Computed values

formula & case & method & remark & isotropic hyperfine parameter a for ¹⁷O [MHz] & ¹⁷O anisotropic HFCC A$_{aniso}$ (A∥ = A$_{iso}$ + 2A_aniso) [MHz] \\
\hline
monoclinic hafnium dioxide & Hg on the Hf site (Hg$_{\mathrm{Hf}}$), charge -1, spin 1/2, about C1 symmetry, nucleus: O with 2 Hf at 2.01 to 2.07 Å and 1 Hg at 2.12 Å, 2.69 Å from the atom with the most spin & r2SCAN on HSE06 geometries & in a test radical the isotropic part was over 25% off the all-electron value & -57.7 & -33.9 \\